[RPBE] asymmetric 45.0° tilt grain boundary about [110], (-2 2 7)/(-5 5 3) in bcc Mo (remark: not checked against measurements): grain boundary energy = 2.01 J/m²
[rev-vdW-DF2] CHCHCH* on Al-terminated θ-CuAl₂(001): shortest bond from adsorbate C to surface Al = 2.04 Å, C-H bond length within the adsorbate = 1.10 Å, C-C bond length within the adsorbate = 1.42 Å
[rev-vdW-DF2] bare Cu(111), ordered monolayer of the alkyne C6H10 (R-C≡CH → RCC* + ½ H2, R = butyl), 5.21 molecules per nm², 2 per cell (remark: this kind of calculation missed its lab check; such tilts were far too large): mean tilt of the tails from the surface normal = 30 degrees
[ωB97M-V//ωB97X-D3(BJ)] gaseous CH3NC(CH3)CHC(CH3)NH (remark: not checked against measurements): adiabatic electron affinity = 1.83 eV
[a mean-field microkinetic model on rev-vdW-DF2 (worse than guessing on published processes)] thermal ALD of Rh on Rh(111) using (EtCp)Rh(CO)2 followed by HCOOH, doses: 10 Pa for 2 s then 100 Pa for 10 s, with 5 s purges (remark: this model missed its lab check; the model has no sink for the precursor's carbon, so any that stays limits growth; no growth of Rh, with solid C favoured; that may be false, as this functional puts deposition too far uphill): net Rh growth per cycle (100 °C) = 0.00 atoms/nm², net Rh growth per cycle (300 °C) = 0.031 atoms/nm²
[r2SCAN+rVV10//rev-vdW-DF2] an adlayer of atomic Mo on Si-terminated hexagonal MoSi2(10-11), 1.07 nm² cell (remark: not checked against measurements; the surface itself rearranges; at best metastable in rev-vdW-DF2; lies above a mixture of thinner and denser layers in rev-vdW-DF2; may be far too high, as forms that rebuild the surface were set aside): mean formation energy per adsorbate (11.2 per nm², against Mo(s)) = 0.80 eV, mean formation energy per adsorbate (13.1 per nm², against Mo(s)) = 0.76 eV
[transition-state theory on rev-vdW-DF2//r2SCAN+rVV10 (no better than guessing on published processes)] clean C54-type TiSi₂(001) in comparison with amorphous SiO₂ at a surface OH concentration of 4.1 per nm², initial uptake of tricarbonyl(trimethylenemethane)ruthenium after the inhibitor butylphosphonic acid (100 Pa; a layer with a one-molecule gap in each cell wherever it stays), p_precursor = 10 Pa (remark: this method missed its lab check on sticking probabilities; first steps on ideal surfaces, not a film's selectivity; one patch of a glass that a learned potential made; the reference surface relaxed to a lower form; the slab has a lower form; this approach missed its lab check on selectivity; uptake on SiO2 may be too high; uptake on TiSi2(001) is rough): log10 of the uptake rate on TiSi2(001) over that on SiO2 (150 °C) = -2.7, log10 of the uptake rate on TiSi2(001) over that on SiO2 (250 °C) = -2.3
[binary-encounter-Bethe (BEB) theory on Hartree-Fock orbitals with an ωB97M-V threshold] gaseous PtMe(cod), name: (1,5-cyclooctadiene)(methyl)platinum (remark: not checked against measurements; Hartree-Fock's electronic state may differ from DFT's): electron-impact ionization rate coefficient (Maxwellian electrons, kT = 2 eV) = 1.4e-15 m³/s, electron-impact ionization rate coefficient (Maxwellian electrons, kT = 3 eV) = 7.8e-15 m³/s, electron-impact ionization rate coefficient (Maxwellian electrons, kT = 5 eV) = 4.2e-14 m³/s, electron-impact ionization rate coefficient (Maxwellian electrons, kT = 10 eV) = 2e-13 m³/s
[rev-vdW-DF2] reaction SiN* → N* + Si* on Ru/Si-terminated CsCl-type RuSi(110) (remark: not checked against measurements): reaction energy (each species adsorbed separately) = 0.66 eV
[r2SCAN] a-In-Ga-O (cation ratio In:Ga = 1:2), O atom (bonded to 1 In and 2 Ga; to 1 In and 3 Ga without the defect; 2.79 Å from the defect) at an O vacancy (charge 0; the missing O was bonded to 2 In and 2 Ga; nearest metals Ga at 1.8 Å, In at 1.8 Å, Ga at 2.2 Å, In at 2.8 Å and Ga at 3.5 Å) (remark: such values missed their lab check; a learned potential made the glass; includes a lasting rearrangement of the glass): quadrupole coupling C_Q of ¹⁷O = -2.55 MHz, field-gradient asymmetry η = 0.43
[PBEsol on r2SCAN geometries] titanium nitride (TiN) (space group Fm-3m), Ag diffusing by the vacancy mechanism, Ti-site substitutional–vacancy pair, vacancy also on the Ti site (remark: the same calculation in r2SCAN missed its lab check): activation energy of diffusion at a fixed vacancy concentration = 3.41 eV
[ωB97M(2)//PBE0-D3(BJ)] gas-phase reaction AsH2(tBu) + HF → AsH2F + isobutane: reaction enthalpy at 298 K = -14.5 kJ/mol